DFT results

r2SCAN+rVV10 gives SrLa2As3 (#164) a mean interband ε2 from 800 to 2500 nm of 11.

r2SCAN+rVV10 gives Ti3Te4Se2 (P3m1) a mean interband ε2 from 800 to 2500 nm of 21.

DFT (r2SCAN) gives HfRh4Zn2Ge (#123) a mean interband ε2 from 800 to 2500 nm of 29.

DFT (r2SCAN) gives TaFeRuPt (#47) a mean interband ε2 from 800 to 2500 nm of 26.

DFT (r2SCAN) gives Pt9ZnSn2 (#123) a mean interband ε2 from 800 to 2500 nm of 31.

DFT (r2SCAN) predicts that V3WMn2 (#123) has a mean interband ε2 from 800 to 2500 nm of 42.

DFT (r2SCAN) predicts that Ti5Ru4Ag (P4/mmm) has a mean interband ε2 from 800 to 2500 nm of 30.

DFT (r2SCAN) gives WFeCo2 (P4/mmm) a mean interband ε2 from 800 to 2500 nm of 38.

r2SCAN+rVV10 predicts that CoTe2I (#2) has a mean interband ε2 from 800 to 2500 nm of 18.

DFT (r2SCAN) predicts that Sr2Al2Si (#12) has a mean interband ε2 from 800 to 2500 nm of 18.

DFT (r2SCAN) gives Ca3Ni2Sn4 (#12) a mean interband ε2 from 800 to 2500 nm of 23.

DFT (r2SCAN) predicts that TiPd5Sb (#123) has a mean interband ε2 from 800 to 2500 nm of 44.

DFT (r2SCAN) gives Sr2FeO3S (#129) a mean interband ε2 from 800 to 2500 nm of 4.1.

DFT (r2SCAN) predicts that Ba2AuGa3Ge4 (#115) has a mean interband ε2 from 800 to 2500 nm of 25.

DFT (r2SCAN) predicts that Ni9Zn2Al (#123) has a mean interband ε2 from 800 to 2500 nm of 50.

DFT (r2SCAN) predicts that EuOsRhSi2 (#119) has a mean interband ε2 from 800 to 2500 nm of 24.

r2SCAN+rVV10 gives La6NiOs2Br3 (#12) a mean interband ε2 from 800 to 2500 nm of 13.

DFT (r2SCAN) gives WIr (#123) a mean interband ε2 from 800 to 2500 nm of 20.

DFT (r2SCAN) predicts that Ti4Mo2Si3C3 (#15) has a mean interband ε2 from 800 to 2500 nm of 34.

DFT (r2SCAN) predicts that Ca2Ga5Al3 (#115) has a mean interband ε2 from 800 to 2500 nm of 21.

r2SCAN+rVV10 gives TaSe3 (tantalum triselenide) (#11) a mean interband ε2 from 800 to 2500 nm of 6.4.

DFT (r2SCAN) gives ZrRh2Zn (#123) a mean interband ε2 from 800 to 2500 nm of 31.

DFT (r2SCAN) gives Rh2ZrSn (#59) a mean interband ε2 from 800 to 2500 nm of 21.

DFT (r2SCAN) gives Pt3Zn (#12) a mean interband ε2 from 800 to 2500 nm of 45.